Calculated properties

LaCo2Ni3 [Pmma]; r2SCAN meta-GGA; resistivity times mean free path along worst axis: 21.4 ×10⁻¹⁶ Ω m²; spin polarisation of current: 52 %